{"compound": "thorium monoarsenide (1 1 1) surface", "space_group": "Fm-3m, No. 225", "system": "top layer a half layer of As, then Th", "method": "r2SCAN+rVV10", "outward relaxation of surface As atoms relative to the slab center [Å]": -0.17}
{"compound": "calcium molybdate (1 0 0) surface", "space_group": "I41/amd, No. 141", "system": "top layer O, then CaMoO2", "method": "r2SCAN", "outward relaxation of surface O atoms relative to the slab center [Å]": -0.06}
{"compound": "lithium aluminum chloride (1 0 0) surface", "space_group": "P21/c, No. 14", "system": "top layer Cl, then Cl and Al", "method": "r2SCAN", "outward relaxation of surface Cl atoms relative to the slab center [Å]": -0.04}
{"compound": "Sc3Pt2Ga4 (0 0 1) surface", "space_group": "C2/m, No. 12", "system": "top layer Ga, then Sc", "method": "r2SCAN", "outward relaxation of surface Ga atoms relative to the slab center [Å]": -0.41}